{"formula": "Ca3Sc2HfO9", "sg": "No. 164", "xc": "r²SCAN", "formation enthalpy [eV atom⁻¹]": -3.14}
{"formula": "Ru4AgPt3Al8", "sg": "No. 139", "xc": "GGA-PBEsol", "formation enthalpy [eV atom⁻¹]": -0.79}